With transition-state theory on r2SCAN+rVV10, we obtain for the reaction Ru(acac)2(CO)2 → Ru(acac)(CO)2* + acac* (Ru(acac)2(CO)2 = bis(acetylacetonato)dicarbonylruthenium) at a full inhibitor layer of butanethiol (bound by BuSH → C4H9S* + ½ H2; 5.7 per nm²), less one molecule per cell, on clean (0001) facet of Ru (surface cell area 1.57 nm², p = 10 Pa) (remark: not checked against measurements; from a constrained structure, not a true saddle; the final products' energy is unknown; with estimated vibrations) a log10 of net reaction events per site per second at 150 °C, disregarding competing reactions of -42.8, a log10 of net reaction events per site per second at 250 °C, disregarding competing reactions of -35.3 and a log10 of net reaction events per site per second at 350 °C, disregarding competing reactions of -30.1. With transition-state theory on optB88-vdW//r2SCAN+rVV10, we obtain for the reaction [C4H9O3P]H* + HfI4 → [C4H9O3P]HfI3* + HI at a full inhibitor layer of butylphosphonic acid (bound by BuPO3H2 → PC4H10O3* + ½ H2; 5.4 per nm²) on clean (111) facet of Cu (surface cell area 1.48 nm², p = 10 Pa) (remark: not checked against measurements; from a constrained structure, not a true saddle; the final products' energy is unknown; with estimated vibrations) a log10 of net reaction events per site per second at 150 °C, disregarding competing reactions of -40.8, a log10 of net reaction events per site per second at 250 °C, disregarding competing reactions of -33.3 and a log10 of net reaction events per site per second at 350 °C, disregarding competing reactions of -28.2. Calculations on the reaction RuCpEt(CO)2 → Ru(C5H5)(CO)2* + Et* (RuCpEt(CO)2 = dicarbonyl(cyclopentadienyl)(ethyl)ruthenium) at a full inhibitor layer of butanethiol (bound by BuSH → C4H9S* + ½ H2; 5.6 per nm²), less one molecule per cell, on bare TiN(100) (1.78 nm² cell, gas at 10 Pa) with transition-state theory on optB88-vdW//r2SCAN+rVV10 (remark: not checked against measurements; from a constrained structure, not a true saddle; its electronic state is in doubt; the final products' energy is unknown; the inhibitors move aside, over an unknown barrier; the reference layer relaxed to a lower form; with estimated vibrations) yield a log10 of net reaction events per site per second at 150 °C, disregarding competing reactions of -40.1, a log10 of net reaction events per site per second at 250 °C, disregarding competing reactions of -32.5 and a log10 of net reaction events per site per second at 350 °C, disregarding competing reactions of -27.3. Calculations on the reaction Hf(MeCp)2Me(OMe) → Hf(MeCp)2(OMe)* + Me* (Hf(MeCp)2Me(OMe) = methoxo(methyl)bis(methylcyclopentadienyl)hafnium) on amorphous Al2O3 slab terminated by 7.2 F per nm² (surface cell area 2.22 nm², p = 10 Pa) with transition-state theory on rev-vdW-DF2//r2SCAN+rVV10 (remark: this method missed its lab check on sticking probabilities; a lower path may exist; a structure isn't fully relaxed; one patch of a glass that a learned potential made; the product can fall back, so it assumes a further step that takes 1 s; the slab has a lower form; with estimated vibrations) yield a log10 of net reaction events per site per second at 150 °C, disregarding competing reactions of -8.8, a log10 of net reaction events per site per second at 250 °C, disregarding competing reactions of -7.1, a log10 of net reaction events per site per second at 350 °C, disregarding competing reactions of -7.7 and a log10 of net reaction events per site per second at 450 °C, disregarding competing reactions of -8.9. With transition-state theory on r2SCAN+rVV10, we obtain for the reaction Ru(EtCp)2 → RuC14H17* + H* (Ru(EtCp)2 = bis(ethylcyclopentadienyl)ruthenium) at a full inhibitor layer of aniline (bound by aniline → C6H6N* + H*; 1.4 per nm²) on dried amorphous SiO2, with strained, exposed Si and 1.4 free OH per nm² (1.45 nm² cell, gas at 10 Pa) (remark: not checked against measurements; one patch of a glass that a learned potential made; the product can fall back, so it assumes a further step that takes 1 s; the slab has a lower form; with estimated vibrations) a log10 of net reaction events per site per second at 150 °C, disregarding competing reactions of -22.0, a log10 of net reaction events per site per second at 250 °C, disregarding competing reactions of -20.9 and a log10 of net reaction events per site per second at 350 °C, disregarding competing reactions of -20.1. Calculations on the reaction Hf(MeCp)2Me2 → C14H19Hf* + H* (by C-H scission; Hf(MeCp)2Me2 = dimethylbis(methylcyclopentadienyl)hafnium) at a full inhibitor layer of acetylacetone (enol) (bound by Hacac → C5H7O2* + ½ H2; 2.7 per nm²) on clean (110) facet of W (surface cell area 1.48 nm², p = 10 Pa) with transition-state theory on optB88-vdW//r2SCAN+rVV10 (remark: not checked against measurements; a product has no bond to the surface, and might desorb; assumes that the H is carried off; with estimated vibrations) yield a log10 of net reaction events per site per second at 150 °C, disregarding competing reactions of -15.7, a log10 of net reaction events per site per second at 250 °C, disregarding competing reactions of -13.3 and a log10 of net reaction events per site per second at 350 °C, disregarding competing reactions of -11.7. With transition-state theory on rev-vdW-DF2//r2SCAN+rVV10, we obtain for the reaction MoO2Br2 → MoO2Br* + Br* at a full inhibitor layer of butanethiol (bound by BuSH → C4H9S* + ½ H2; 5.9 per nm²) on clean (110) facet of Mo (surface cell area 1.54 nm², p = 10 Pa) (remark: not checked against measurements; from a constrained structure, not a true saddle; other bonds change too; the adsorbed precursor is ionized, so this holds only at about one per cell; the inhibitors move aside, over an unknown barrier; the top may be a constrained point on the way into the layer; with estimated vibrations) a log10 of net reaction events per site per second at 250 °C, disregarding competing reactions of -16.5, a log10 of net reaction events per site per second at 400 °C, disregarding competing reactions of -13.0 and a log10 of net reaction events per site per second at 550 °C, disregarding competing reactions of -10.8. With transition-state theory on HSE06-D3(BJ)//r2SCAN+rVV10, we obtain for the reaction [C6H5O]* + HfCl4 → Cl* + [C6H5O]HfCl3 at a full inhibitor layer of phenol (bound by phenol → C6H5O* + H*; 1.7 per nm²) on a-Si3N4 with 4.3 NH2/nm² and 4.3 NH/nm² (surface cell area 1.16 nm², p = 10 Pa) (remark: not checked against measurements; its edge-sharing tetrahedra may be unusually reactive; one patch of a glass that a learned potential made; the slab has a lower form; with estimated vibrations) a log10 of net reaction events per site per second at 150 °C, disregarding competing reactions of -12.6, a log10 of net reaction events per site per second at 250 °C, disregarding competing reactions of -7.7 and a log10 of net reaction events per site per second at 350 °C, disregarding competing reactions of -4.3. Calculations on the reaction [C6H4FN]H* + Hf(NMe2)4 → [C6H4FN]Hf(NMe2)3* + HNMe2 (Hf(NMe2)4 = tetrakis(dimethylamido)hafnium) at a full inhibitor layer of FC6H4NH2 (bound by FC6H4NH2 + OH* → C6H5NF* + H2O; 3.3 per nm²), less one molecule per cell, on amorphous HfO2 surface bearing 6.7 OH groups per nm² (surface cell area 1.19 nm², p = 10 Pa) with transition-state theory on optB88-vdW//r2SCAN+rVV10 (remark: not checked against measurements; one patch of a glass that a learned potential made; other bonds change too; with estimated vibrations) yield a log10 of net reaction events per site per second at 150 °C, disregarding competing reactions of -1.6, a log10 of net reaction events per site per second at 250 °C, disregarding competing reactions of -1.9 and a log10 of net reaction events per site per second at 350 °C, disregarding competing reactions of -2.5. With transition-state theory on rev-vdW-DF2//r2SCAN+rVV10, we obtain for the reaction Ru(PhEt)(Et-chd) → Ru(PhEt)* + Et-chd (Ru(PhEt)(Et-chd) = (1-ethyl-1,4-cyclohexadiene)(ethylbenzene)ruthenium) on amorphous MoO3 with 4.1 OH per nm² (a model of molybdenum's native oxide) (1.46 nm² cell, gas at 10 Pa) (remark: this method missed its lab check on sticking probabilities; a lower path may exist; an upper limit; from a constrained structure, not a true saddle; its electronic state is in doubt; one patch of a glass that a learned potential made; with estimated vibrations) a log10 of net reaction events per site per second at 150 °C, disregarding competing reactions of 0.2, a log10 of net reaction events per site per second at 250 °C, disregarding competing reactions of 2.6, a log10 of net reaction events per site per second at 350 °C, disregarding competing reactions of 2.8 and a log10 of net reaction events per site per second at 450 °C, disregarding competing reactions of 2.2. With transition-state theory on r2SCAN+rVV10, we obtain for the reaction Si-H* + MoCl5 → Si-MoCl4* + HCl on Si(100)-(2×1) surface with one OH and one H per dimer and all OH groups aligned on one side of the row (surface cell area 1.18 nm², p = 10 Pa) (remark: this method missed its lab check on sticking probabilities; a lower path may exist; a lower, reacted state exists; includes a surface proton's move; with estimated vibrations) a log10 of net reaction events per site per second at 150 °C, disregarding competing reactions of -2.0, a log10 of net reaction events per site per second at 250 °C, disregarding competing reactions of 1.1, a log10 of net reaction events per site per second at 350 °C, disregarding competing reactions of 1.5 and a log10 of net reaction events per site per second at 450 °C, disregarding competing reactions of 1.3. With transition-state theory on rev-vdW-DF2//r2SCAN+rVV10, we obtain for the reaction MoOF3* + H2 → MoHOF2* + HF on amorphous WO3 with 4.1 OH/nm² (native-oxide model for W) after O-H* + MoOF4 → O-MoOF3* + HF (surface cell area 1.46 nm², p = 10 Pa) (remark: not checked against measurements; one patch of a glass that a learned potential made; the precursor's own reaction is doubtful) a log10 of net reaction events per site per second at 150 °C, disregarding competing reactions of -13.7, a log10 of net reaction events per site per second at 250 °C, disregarding competing reactions of -10.1, a log10 of net reaction events per site per second at 350 °C, disregarding competing reactions of -7.8 and a log10 of net reaction events per site per second at 450 °C, disregarding competing reactions of -6.2. Calculations on the reaction O-[C3H9Si]* + Hf(NMe2)4 → O-Hf(NMe2)3* + [C3H9Si]NMe2 (Hf(NMe2)4 = tetrakis(dimethylamido)hafnium) at a full inhibitor layer of (dimethylamino)trimethylsilane (bound by SiMe3(NMe2) + H* → SiC3H9* + C2H7N; 2.5 per nm²), less one molecule per cell, on amorphous Si2N2O surface terminated with 1.7 NH2, 3.4 OH and 3.4 NH groups per nm² (surface cell area 1.18 nm², p = 10 Pa) with transition-state theory on optB88-vdW//r2SCAN+rVV10 (remark: not checked against measurements; from a constrained structure, not a true saddle; its edge-sharing tetrahedra may be unusually reactive; one patch of a glass that a learned potential made; the slab has a lower form; with estimated vibrations) yield a log10 of net reaction events per site per second at 150 °C, disregarding competing reactions of -25.1, a log10 of net reaction events per site per second at 250 °C, disregarding competing reactions of -21.6 and a log10 of net reaction events per site per second at 350 °C, disregarding competing reactions of -19.2. Calculations on the reaction Ge-H* + MoCl5 → Ge-Cl* + MoHCl4 on Ge(100)-(2×1), with one H on each dimer atom (1.28 nm² cell, gas at 10 Pa) with transition-state theory on HSE06-D3(BJ)//r2SCAN+rVV10 (remark: r2SCAN+rVV10 missed its lab check on sticking probabilities; a lower path may exist; an electron probably moves on adsorption; its electronic state is in doubt; with estimated vibrations) yield a log10 of net reaction events per site per second at 150 °C, disregarding competing reactions of 4.1, a log10 of net reaction events per site per second at 250 °C, disregarding competing reactions of 3.7, a log10 of net reaction events per site per second at 350 °C, disregarding competing reactions of 3.1 and a log10 of net reaction events per site per second at 450 °C, disregarding competing reactions of 2.6. Calculations on the reaction [C2H5O]* + Ru(tmm)(CO)3 → [C2H5O]Ru(tmm)(CO)2* + CO (Ru(tmm)(CO)3 = tricarbonyl(trimethylenemethane)ruthenium) at a full inhibitor layer of ethanol (bound by EtOH + OH* → C2H5O* + H2O; 5.7 per nm²), less one molecule per cell, on w-CoO(0001) with a bridging OH density of 5.7 × 10¹⁴ cm⁻² (Co native oxide model) (surface cell area 1.40 nm², p = 10 Pa) with transition-state theory on optB88-vdW//r2SCAN+rVV10 (remark: not checked against measurements; from a constrained structure, not a true saddle; other bonds change too; the final products' energy is unknown; this method nearly closes the oxide's gap; with estimated vibrations) yield a log10 of net reaction events per site per second at 150 °C, disregarding competing reactions of -33.6, a log10 of net reaction events per site per second at 250 °C, disregarding competing reactions of -27.3 and a log10 of net reaction events per site per second at 350 °C, disregarding competing reactions of -23.0. Calculations on the reaction Ge-H* + SiCl4 → Ge-Cl* + SiHCl3 on Si0.5Ge0.5(100)(2×1) at 1 ML H coverage (one H on each dimer atom) (surface cell area 1.22 nm², p = 10 Pa) with transition-state theory on rev-vdW-DF2//r2SCAN+rVV10 (remark: this method missed its lab check on sticking probabilities; one random arrangement of the alloy) yield a log10 of net reaction events per site per second at 150 °C, disregarding competing reactions of -13.2, a log10 of net reaction events per site per second at 250 °C, disregarding competing reactions of -10.6, a log10 of net reaction events per site per second at 350 °C, disregarding competing reactions of -8.8 and a log10 of net reaction events per site per second at 450 °C, disregarding competing reactions of -7.4.